{"formula": "MnInSi", "sg": "P-1", "xc": "DFT (r2SCAN)", "remark": "the magnetic order is undecided", "total magnetic moment per atom [μB per atom]": 0.70}
{"formula": "Bi2SbSe3", "sg": "P-3m1", "xc": "r2SCAN+D4", "average volume per atom [Å3/atom]": 29.9}
{"formula": "LiTlBr4(13-3) surface", "sg": "P21/c", "xc": "r2SCAN+rVV10", "specific surface energy [J m⁻²]": 0.16}
{"formula": "BaBiCuF7", "sg": "Pc", "xc": "DFT (r2SCAN)", "remark": "the magnetic order is undecided", "largest local moment [μ_B]": 0.77, "magnetisation μ0M [T]": 0.00, "magnetic energy difference ΔE = E_other − EFM (lowest-energy other order) [meV per magnetic atom]": 0.0}
{"formula": "Mo2S5", "sg": "C2/c", "xc": "r2SCAN+rVV10", "formation energy per atom [eV atom⁻¹]": -0.48}
{"formula": "ScMg3TiSb4", "sg": "Cmc21", "xc": "r2SCAN+rVV10", "mass density [g/cc]": 5.07, "formation energy ΔEcp relative to the most competing phases [meV atom⁻¹]": 160, "cohesive energy per atom [eV atom⁻¹]": 3.36, "total density of states (TDOS) at EF [per eV per atom]": 0.43}
{"formula": "ScNiBe2(0001) surface", "sg": "R-3m", "case": "treated as non-magnetic", "xc": "DFT (r2SCAN)", "specific surface energy [J m⁻²]": 2.17}
{"formula": "Fe4Rh3Pd", "sg": "Im-3m", "xc": "DFT (r2SCAN)", "magnetic energy difference ΔE = E_other − EFM (lowest-energy other order) [meV per magnetic atom]": 36}